orthorhombic Na₂MnCl₄ (sodium manganese chloride) in #55, neutral manganese vacancy (V_Mn), 28 atoms/cell
functional: DFT-PBE
calculated largest spacing between adjacent energy levels near the Fermi level: 0.561 eV
calculated electronic gap between occupied and empty levels: 0.000 eV

half-Heusler TiPtGe
functional: DFT (LDA)
mean atomic volume: 16.9 Å3/atom

monoclinic Pt₃Se₄Te₂ in #12
functional: DFT-PBEsol
remark: doubtful: it includes the strain energy of another functional's geometry
E_form: -0.34 eV per atom

2H-WS2 in P63/mmc, neutral W vacancy, under +2.4% of biaxial strain in the (0001) plane, 24-atom cell
functional: DFT (LDA)
largest on-site spin moment: 0.001 μB

CeNiAs in P63/mmc, neutral Ni vacancy, 24-atom cell
functional: DFT-PBEsol
mean outward relaxation of the nearest neighbours around the defect: -0.036 Å
largest displacement of a host atom: 0.036 Å

orthorhombic Au₂PbP₂ (gold lead phosphide) in #63, (110) facet, 9.5 Å thick film
functional: DFT (LDA)
remark: doubtful: it includes the strain energy of another functional's geometry
surface energy σ: 0.71 J/m2

trigonal SnPtSe₄ (tin platinum selenide) in #164, bismuth substitutional on selenium (Bi_Se) (next to 3 Sn), 1 of 16 replaced
functional: DFT (LDA)
DOS near E_F (about ±0.4 eV): 0.307 states/eV per atom

B31 nickel monosilicide, (001) facet, 11.0 Å thick film
functional: DFT (r2SCAN)
work function: 4.46 eV
experimental value: NiSi (Pnma): work function = 4.7 eV

trigonal ordered PbCl₀.₅I₁.₅ in #156, neutral interstitial hydrogen atom (Hᵢ), pure-element reservoirs, 36-atom supercell
functional: PBE+D3(BJ)
formation enthalpy: 2.11 eV

tetragonal ordered InP₀.₅As₀.₅ in #115, neutral indium-on-arsenic antisite defect (In_As), 32 atoms/cell
functional: DFT-PBE
remark: doubtful: the moment doesn't fit the electron count, so bands are partly filled on this k-mesh
total magnetization of the cell: 1.034 μB
largest on-site spin moment: 0.138 μB

TiTaGe2 in Amm2
functional: DFT-PBE
remark: without LO-TO splitting
ω_max(Γ): 302 cm-1

rhombohedral Hf₄CN₃ in #166, (112̄0) facet, 4.8 Å thick film
functional: revPBE
work function: 2.95 eV

tetragonal YFeNiSi₂ (yttrium iron nickel silicide) in #119, (100) facet, 7.7 Å thick film
functional: DFT-PBE
remark: doubtful
DOS near E_F (about ±0.2 eV): 0.768 states/eV per atom

orthorhombic FeAlF₅ (iron aluminum fluoride) in #71, (100) facet, 9.0 Å thick film
functional: DFT-PBE
ionisation energy: 4.54 eV

Heusler TiAlCo2 in Fm-3m
functional: DFT-PBE
mean atomic volume: 12.4 Å3/atom

collapsed tetragonal CaFe2As2 in I4/mmm
functional: DFT-PBE
DOS near E_F (about ±0.4 eV): 0.621 states/eV per atom